Calculated properties

uncovered Ni(111) substrate, recoil ejection of Ni from the surface, kick along the outward normal to the Ni atom, which has 9 Ni-Ni bonds to the surface and is outermost, 0.62 nm² cell at 0 K, one trajectory after a recoil of 6.479 eV | r²SCAN molecular dynamics | force pulling the Ni back (at 119.49 fs) 0.71 eV/Å | force pulling the Ni back (at 159.71 fs) 0.39 eV/Å